Calculated properties

reaction AlH3(N(CH3)3)* → AlH2(N(CH3)3)* + H* on Al-terminated Al3Ta(110) precovered with 7.2 CH3 per nm², surface cell area 1.4 nm² by rev-vdW-DF2 (remark: this method missed its lab check on clean surfaces' barriers; the layer has a lower arrangement that the search missed; only an estimate, as no saddle converged; the clean surface's value is doubtful) → transition-state energy relative to that on the clean surface, both referenced to the gas phase 0.42 eV
O interstitial near the amorphous ZrO2/amorphous Al2O3 interface, located 5.3 Å inside the amorphous ZrO2 layer from interface 1, coordinated by 1 O + 2 Zr at charge +2 and by 3 Zr at charge -2 by DFT-r2SCAN (remark: one site in one model; the defect moves or rebonds away from this site; the same calculation in HSE06 missed its lab check) → effective correlation energy U for defect charge q = +1 0.61 eV
substitutional C on the Si site near the interface of SiO2 on the polar faces of 4H-SiC, model 3, 1.6 Å from the SiO2/4H-SiC(000-1) interface (C face, interface 2), on the SiC side, site bonded to 4 C by HISS (remark: one site in one model; shallow levels aren't counted) → lowest-formation-energy charge state with the Fermi level at the valence band edge of 4H-SiC 2 e, equilibrium defect charge with E_F aligned to the bottom of the conduction band of 4H-SiC 0.00 e
N dangling bond + H, backed by two Si, near the interface of Si3N4 on polar Al0.25Ga0.75N faces, amorphous Si3N4 on Al0.25Ga0.75N(000-1) (N face), interface no. 2, 3.4 Å from the interface into the Si3N4 by DFT-r2SCAN (remark: one site in one model; a lower structure may be missing; a form with H as a separate proton is probably lower; not checked against measurements) → binding energy of H referenced to interstitial H (5.7 Å into the amorphous Si3N4), Fermi energy at the VBM of Al0.25Ga0.75N, positive = bound 0.24 eV
CH2OH* → CHOH* + H* on the Si/Ti-terminated C54-TiSi2(131) surface (lattice parameters a < b < c) by r2SCAN+rVV10//rev-vdW-DF2 (remark: not checked against measurements) → energy of reaction with all species adsorbed separately 0.31 eV
amorphous InGaZnO_x (In/Ga/Zn molar ratio 2/1/1), O atom (bonded to 4 In; 3.37 Å from the defect) at an O vacancy (charge +2; the missing O was bonded to 1 In, 2 Ga and 1 Zn; nearest metals In at 1.9 Å, Ga at 2.2 Å, Zn at 2.2 Å, Ga at 2.3 Å and Zn at 2.9 Å) by HSE06 on r2SCAN geometries (remark: such values missed their lab check; a learned potential made the glass; the sign means little, as η is near 1) → ¹⁷O quadrupole coupling C_Q (eQV_zz/h) -1.84 MHz
dissociation of adsorbed SiH3CH3 into adsorbed CH3 and SiH3 on Si-terminated Mo3Si(110) with 7.4 preadsorbed Br atoms per nm², surface cell area 1.35 nm² by harmonic transition-state theory on r2SCAN+rVV10//rev-vdW-DF2 (remark: the same calculation in rev-vdW-DF2 missed its lab check on clean surfaces' barriers) → log10 of the rate constant of the forward reaction in s⁻¹ at 200 °C -3.4, log10 of the rate constant of the forward reaction in s⁻¹ at 300 °C -1.2, log10 of the rate constant of the forward reaction in s⁻¹ at 400 °C 0.4, base-10 logarithm of the reaction probability per incident gas molecule at 300 °C, if not blocked by the layer -14.0
SiH4* dissociation to SiH3* + H* on the (111) face of Si-terminated CoSi2 carrying 1.3 ⁱPr-amd per nm², 1.49 nm² cell, iPr-amd: N,N'-diisopropylacetamidinate by RPBE//rev-vdW-DF2 (remark: the reactant is unbound in this method, so this means little) → E_a from the adsorbed reactant 1.30 eV
monoclinic (P21/c) Hf0.5Zr0.5O2 with Gd on 12.5% and Si on 6.25% of cation sites and compensating vacancies on 3.12% of O sites, zero pressure, one Hf13Zr13Gd4Si2O62 SQS by DFT-HSE06 (remark: not checked against measurements) → mean high-frequency relative permittivity 4.16
In-Zn-O in the amorphous phase (In:Zn at. ratio 1:1), In atom (bonded to 6 O; to 5 O without the defect; 3.76 Å from the defect) at an O vacancy holding one H (charge -1; as H on metal; the missing O was bonded to 3 In; nearest metals In at 2.1 Å, In at 2.2 Å, In at 2.3 Å, Zn at 3.1 Å and Zn at 3.2 Å) by DFT-r2SCAN (remark: such values missed their lab check, which had only other elements; a learned potential made the glass; it may ionize in a larger cell; metals trap two of the electrons, and in HSE06 such forms are almost never as stable as charge +1) → ¹¹⁵In nuclear quadrupole coupling constant (C_Q) -347 MHz, asymmetry parameter of the nuclear quadrupole interaction 0.56
4H-SiC (P63mc), C on Si's site next to a vacancy of Si, on the hexagonal site of Si and the quasi-cubic site of Si, net spin 0 μB at charge 0 and 1 μB at charge -1, in a metastable form at charge -1 by DD-r2SCAN (remark: the spin is unsure; may be a broken-symmetry spin state; from an extrapolated curve; such barriers missed their lab check, and real ones can be far lower) → classical hole capture barrier at charge -1 from the configuration coordinate diagram 1.57 eV
In-Zn-O in the amorphous phase (In:Zn at. ratio 1:3), In atom (bonded to 6 O at 2.10 to 2.52 Å), pristine, quenched model 5 by LAK on r2SCAN geometries (remark: such values missed their lab check, which had only other elements; a learned potential made the glass) → ¹¹⁵In nuclear quadrupole coupling constant (C_Q) 114 MHz